According to rev-vdW-DF2, CH2OH adsorbed on Si-terminated TaSi2(10-12) (remark: this method missed its lab check) has a formation energy referenced to gas-phase CH₄, H₂O and H₂ of 0.62 eV.
According to rev-vdW-DF2, CH₂CN adsorbed on the Co/Si-terminated CoSi₂(110) surface (remark: this method missed its lab check) has a formation energy referenced to gas-phase CH₄, NH₃ and H₂ of 2.65 eV.
According to rev-vdW-DF2, CHCCHC adsorbed on Ir(211) (remark: this method missed its lab check) has an energy of formation from CH₄(g) and H₂(g) of 3.96 eV.
At the r²SCAN level, fluorine interstitial (F_i) in a-In-Ga-Zn-O with In:Ga:Zn = 4:1:1 (mean across sites, EF at CBM, reservoir ½F₂) (remark: a learned potential made the glass; not checked against measurements) shows a formation energy at charge -1 of -3.00 eV.